Simulation summary

Q: What does DFT (r2SCAN) give for a (101)-oriented surface of Tl₂SeBr₂Cl₄ (No. 87)?
A: The ionization potential (IP) is 6.97 eV.

Task: estimate the DFT (r2SCAN) result for a (100)-oriented surface of NdScP₂O₈ (No. 119) (remark: 4f levels left out).
Answer: ionization potential (IP) 7.46 eV

Q: What does DFT (r2SCAN) give for a (101)-oriented surface of melilite-type ZnBa₂Ge₂O₇?
A: The ionization potential (IP) is 5.52 eV.

Q: What does DFT (r2SCAN) give for the (110) surface of NaSrHfSbO6 (F-43m)?
A: The ionization potential (IP) is 6.70 eV.

Q: What does r²SCAN+rVV10 give for the (110) surface of La3AlS6 (Cmc21)?
A: The ionization potential (IP) is 5.15 eV.

Q: What does DFT (r2SCAN) give for a (010)-oriented surface of VMgCuO₄ (No. 63)?
A: The ionization potential (IP) is 5.86 eV.

Q: What does DFT (r2SCAN) give for the (001) surface of ScIn3S6 (I41/amd)?
A: The ionization potential (IP) is 6.19 eV.

Task: estimate the DFT (r2SCAN) result for a (101̄0)-oriented surface of La₂Si₃O₉ (No. 176).
Answer: ionization potential (IP) 6.25 eV

Task: estimate the DFT (r2SCAN) result for the (10-1) surface of Ca2HoTaO6 (P21/c) (remark: 4f levels left out).
Answer: ionization potential (IP) 5.80 eV

Task: estimate the r²SCAN+rVV10 result for a (0001)-oriented surface of Dy₂GeCl₂ (No. 166) (remark: 4f levels left out).
Answer: ionization potential (IP) 4.41 eV

Q: What does DFT (r2SCAN) give for a (010)-oriented surface of GaZnCuSe₃ (No. 8)?
A: The ionization potential (IP) is 5.28 eV.

Q: What does r²SCAN+U give for a (112̄)-oriented surface of NiCrO₄·H₂O (No. 15)?
A: The ionization potential (IP) is 6.87 eV.